MoP in P-6m2, freestanding 0.8 nm (0001) film, 5 atomic layers, Mo-terminated on both sides, ordered O adlayer of 5.5 atoms/nm² on the top surface by RPBE on rescaled r²SCAN geometries (remark: not checked against measurements) → adsorption energy per O atom (against ½ O2, negative if bound, without zero-point energy) -3.87 eV
reaction Rh(cod)(Cp)* → Rh(cod)* + (Cp)* on Rh(111) precovered with 5.1 H per nm², 1.57 nm² cell, cod: 1,5-cyclooctadiene by RPBE//rev-vdW-DF2 (remark: the path may rise further; only an estimate, as no saddle converged; the reactant is unbound in this method, so this means little) → activation barrier from the adsorbed reactant 0.91 eV
Ti(HN(CH3)2)(N(CH3)2)2(NH2)Cp adsorbed on N/Ti-terminated TiN(100) by r²SCAN+rVV10//rev-vdW-DF2 (remark: the same calculation in rev-vdW-DF2 missed its lab check) → formation energy (against Ti(s), CH4(g), NH3(g) and H2(g)) 8.31 eV
Si<sub>3</sub>N<sub>4</sub> capped with SiO<sub>2</sub>, Si atom (bonded to 4 N at 1.66 to 1.76 Å; 6.0 Å into the amorphous Si3N4 from the interface) in a stack by HSE06 ΔSCF (remark: atoms' shifts narrowly missed their lab check; one small model of the interface; the frozen core made Si's shifts 12% too large in test molecules) → core-level Si 2p binding-energy shift (relative to the mean line inside the amorphous Si3N4) 0.01 eV
monoclinic HfO<sub>2</sub>, W<sub>i</sub>, charge -3, spin 1/2, about C1 symmetry, nucleus: Hf with 7 O at 2.10 to 2.27 Å and 1 W at 2.57 Å, 2.57 Å from the atom with the most spin by PBEsol on HSE06 geometries (remark: hardly checked against measurements for such a metal; this charge is never the stable one; the isotropic part lacks core polarization) → isotropic ¹⁷⁷Hf hyperfine coupling a 34.5 MHz, axial ¹⁷⁷Hf hyperfine coupling b (A∥ = a + 2b) 6.11 MHz
Ga<sub>2</sub>O<sub>3</sub> (amorphous), O atom (bonded to 3 Ga; 3.04 Å from the defect) at an O vacancy holding one H (charge +1; as H on metal; the missing O was bonded to 3 Ga; nearest metals Ga at 1.8 Å, Ga at 1.9 Å, Ga at 2.4 Å, Ga at 3.3 Å and Ga at 3.6 Å) by LAK on r²SCAN geometries (remark: such values missed their lab check; a learned potential made the glass) → quadrupole coupling C_Q of ¹⁷O 5.79 MHz
ZrO<sub>2</sub> (Pca2₁) doped with Ti at 18.8% of the cation sublattice, zero external stress, single Zr<sub>26</sub>Ti<sub>6</sub>O<sub>64</sub> SQS cell, concerted ferroelectric switching via tetragonal geometry by r²SCAN+rVV10 (remark: not checked against measurements) → switching barrier 27.7 meV per formula unit, energy of the reversed state relative to the start, with the dopants left in place -1.2 meV per formula unit, spontaneous polarization (half the charge switched along c) 48.8 μC/cm²
titanium–germanium neutral-atom pair in isolation, lowest-energy state found, with respect to the isolated atoms by scalar-relativistic PBE0 (remark: not checked against measurements) → interaction energy (1.2 Å apart) 41.56 eV, interaction energy (1.3 Å apart) 26.40 eV, interaction energy (1.4 Å apart) 16.75 eV, interaction energy (1.5 Å apart) 10.37 eV, interaction energy (1.6 Å apart) 5.923 eV, interaction energy (1.8 Å apart) 1.138 eV
SiOCH, modeled as methylated amorphous SiO<sub>2</sub> with 2.8 Si-CH<sub>3</sub> and 1.4 OH per nm², reaction OH* + EtOH → OEt* + H2O (EtOH = ethanol), 1.45 nm² periodic slab model by r²SCAN+rVV10 (remark: one patch of a glass that a learned potential made; the slab may have a lower form) → length of the new Si-O bond in the product 1.61 Å
Si-terminated ZrSi<sub>2</sub>(021) surface with one Si atom at 0.4 Å depth replaced by F, axes c < a < b, F relaxes off the site by rev-vdW-DF2 (remark: this method missed its lab check on pure metals) → substitution energy (F taken from gaseous HF minus ½ H2, Si returned to solid Si) -1.02 eV, segregation energy (from the like site 5.3 Å deep, negative if this site is favored) -2.68 eV
gas-phase reaction Sr(C5Me5)2 → Sr(C5Me5) + C5Me5 by a collision-limit estimate on PBE0-D3(BJ) (remark: not checked against measurements) → log10 of an upper bound on the high-pressure rate constant in s⁻¹ (200 °C) -14.6, log10 of an upper bound on the high-pressure rate constant in s⁻¹ (300 °C) -8.5, log10 of an upper bound on the high-pressure rate constant in s⁻¹ (400 °C) -4.3
otherwise H-passivated Si(001)-2×1 surface with non-rebonded SB steps, reaction NH3(g) → NH2* + H* (dissociative adsorption) at two neighbouring atoms of a step's edge (bare Si and bare Si), 4.73 nm² simulation cell by HSE06-D3(BJ)//r²SCAN+rVV10 (remark: not checked against measurements) → adsorption energy before reaction (negative if bound) -1.53 eV, reaction energy (from the separated reactants to the product) -2.44 eV
SiH<sub>2</sub>I<sub>2</sub> adsorbate on a hydroxylated Y<sub>2</sub>O<sub>3</sub>(111) surface (bixbyite structure) with a bridging OH coverage of 3.1 per nm², adsorbed as the whole molecule, 0.52 per square nanometre by r²SCAN+rVV10 (remark: at best metastable, as a reacted form is lower in r2SCAN+rVV10) → deformation energy of the surface 0.81 eV, deformation energy of the adsorbate 2.08 eV, interaction energy of the deformed adsorbate and surface -4.82 eV, nonlocal dispersion term of the adsorption energy -0.40 eV, zero-point energy change on adsorption 0.05 eV, highest harmonic wavenumber of the adsorbate 1986 cm-1
attack of aqueous OH⁻ on the SiGe cluster model SiH<sub>2</sub>(OH)-Si(SiH<sub>3</sub>)<sub>2</sub>GeH<sub>3</sub> with cleavage of the Si–Si bond, 3 added explicit waters, c(etchant) = 1 mol/L, along the associative path by LC-ωPBE-D3(BJ)/SMD//B3LYP-D4 (remark: this method missed its lab check) → Gibbs energy of the reactant complex relative to the separated reactants (25 °C) -9.3 kJ/mol, Gibbs energy of the first transition state relative to the separated reactants (Si-O forms, 25 °C) 49.3 kJ/mol, Gibbs energy of the first intermediate relative to the separated reactants (adduct, 25 °C) 16.4 kJ/mol, Gibbs energy of the second transition state relative to the separated reactants (Si-Si breaks, 25 °C) 21.7 kJ/mol, Gibbs energy of the second intermediate relative to the separated reactants (with the bond broken and a new group on the center, 25 °C) -16.1 kJ/mol, Gibbs energy of the third transition state relative to the separated reactants (H transfer, 25 °C) -1.0 kJ/mol
bare Mo(110), Mo(CO)6 adsorbed on a full inhibitor layer of ethanol (bound by EtOH → C2H5O* + ½ H2; 5.9 per nm²), less one molecule per cell,, 1.54 nm² cell, gas at 10 Pa by transition-state theory on r²SCAN+rVV10 (remark: not checked against measurements; the adsorbed molecule has taken so much charge that it has all but reacted; the inhibitors move aside, over an unknown barrier; the reference layer relaxed to a lower form; with estimated vibrations) → log10 of the equilibrium fractional coverage by the intact molecule, ignoring reactions (250 °C) 0.0
a-InGaZnO (In:Ga:Zn = 1:3:2), Zn atom (bonded to 4 O; 3.85 Å from the defect) at an O vacancy (charge +2; the missing O was bonded to 1 In, 1 Ga and 1 Zn; nearest metals Zn at 2.4 Å, In at 2.5 Å, Ga at 2.8 Å, Zn at 3.1 Å and Zn at 3.3 Å) by LAK on r²SCAN geometries (remark: such values missed their lab check; a learned potential made the glass; the sign means little, as η is near 1) → quadrupole coupling C_Q of ⁶⁷Zn -23.6 MHz
amorphous InGaO_x (In/Ga = 3/1), O atom (bonded to 4 In; 3.21 Å from the defect) at an O vacancy holding one H (charge +1; as H on metal; the missing O was bonded to 4 In; nearest metals In at 2.0 Å, In at 2.4 Å, In at 2.5 Å, In at 2.6 Å and In at 3.2 Å) by DFT (r2SCAN) (remark: not checked against measurements; a learned potential made the glass; without the cell's charged background, about 0.2 eV higher per unit of positive charge; with the core hole its sign may differ) → initial-state O 1s binding-energy shift (relative to its element's mean in the defect-free film) 0.52 eV, initial-state O 1s binding-energy shift (relative to the same atom without the defect) 0.11 eV
gaseous Si2HCl5, name: pentachlorodisilane by PBE0-D3(BJ)//ωB97X-D3(BJ) (remark: not checked against measurements) → anion vertical detachment energy 2.60 eV
a-TiO<sub>2</sub> with a surface OH coverage of 4.1 per nm², reaction O-H* + Ru(EtCp)2 → O-Ru(EtCp)* + EtCpH (Ru(EtCp)2 = bis(ethylcyclopentadienyl)ruthenium) at a full inhibitor layer of aniline (bound by aniline + OH* → C6H6N* + H2O; 2.7 per nm²), less one molecule per cell,, 10 Pa gas pressure, 1.46 nm² cell by transition-state theory on r²SCAN+rVV10 (remark: not checked against measurements; an unconfirmed saddle; one patch of a glass that a learned potential made; the separated products may be too high; with estimated vibrations) → log10 of the net rate per site in s⁻¹, ignoring competing reactions (150 °C) -11.2, log10 of the net rate per site in s⁻¹, ignoring competing reactions (250 °C) -9.1, log10 of the net rate per site in s⁻¹, ignoring competing reactions (350 °C) -7.7
MoAl<sub>5</sub> in P6<sub>3</sub>22, r2SCAN-relaxed structure by r²SCAN + Boltzmann transport with a constant mean free path (remark: this method missed its lab check; a component's sign depends on the scattering that is assumed) → ordinary weak-field Hall coefficient at 295 K (negative if electron-like) (field along a) -4.86 ×10⁻¹⁰ m³/C, ordinary weak-field Hall coefficient at 295 K (negative if electron-like) (field along c) 0.408 ×10⁻¹⁰ m³/C, ordinary weak-field Hall coefficient at 295 K (negative if electron-like) (averaged over directions) -3.11 ×10⁻¹⁰ m³/C
interstitial Cl in amorphous In-Ga-Zn oxide (In:Ga:Zn = 5:1:3), mean over sites, Fermi level at the conduction band minimum, against ½Cl2 by hybrid DFT (HSE06) (remark: a learned potential made the glass; not checked against measurements) → formation energy (charge -1) -0.35 eV
tetragonal (P42/nmc) Hf0.5Zr0.5O2 with Ga on 6.25% of the cation sites and compensating vacancies on 1.56% of the O sites, clamped to the polar phase's (001) plane at -1% biaxial strain, in its own lowest orientation, one quasi-random Hf15Zr15Ga2O63 cell by DFT (r2SCAN) (remark: the same calculation in r2SCAN+rVV10 missed its lab check; the tetragonal cell is distorted, and is tetragonal only on average; linear only in small fields) → mean static permittivity (at fixed strain) 43.7, static permittivity normal to the film (at fixed strain, with its fourfold axis in the film's plane) 65.5, lowest principal static permittivity (at fixed strain) 19.0, middle principal static permittivity (at fixed strain) 46.3, highest principal static permittivity (at fixed strain) 65.6
formation of the WCl<sub>2</sub>(NH<sub>2</sub>)⁺/Cl⁻ ion pair in electron collisions with free WCl<sub>3</sub>(NH<sub>2</sub>) molecules by CCSD(T)//ωB97X-D3(BJ) (remark: not checked against measurements; a ground state's spin is unsure) → thermochemical threshold energy at 0 K 7.85 eV
gas-phase ion-pair formation e⁻ + GeH2(OH) → GeH2⁺ (as loosely held pieces) + OH⁻ + e⁻ by r²SCAN-D4//ωB97X-D3(BJ) (remark: not checked against measurements) → thermochemical threshold energy at 0 K 10.58 eV